| Formula | Case | Method | Adsorbate formation energy averaged over the layer, 17.5 nm⁻², with the chemical potential set by H2(g) [eV] |
|---|---|---|---|
| H-covered Mo(111) surface (atomic H adlayer) | 1.2 nm² surface supercell | rev-vdW-DF2 | -0.46 |